Computed values

Within r²SCAN+SOC, PbSiP2 (I-42d) is found to have a density of states within about 0.2 eV of the Fermi level of 0.024 states/eV per atom. Ga6AlN3Sb4 (Imm2) (on the lattice of Ga6AlN3As4) was studied in GGA-PBEsol, where its calculated band gap equals 0.00 eV. Within GGA-PBEsol, LiO (P63/mmc) (started as wurtzite) is found to have a formation energy of -0.92 eV per atom. In experiments on Li2O2 (hexagonal, P63/mmc), the formation enthalpy is -636 kJ/mol. Within PBEsol+D3(BJ), C22H10Cl4N2 (P-1) is found to have a calculated band gap of 1.44 eV.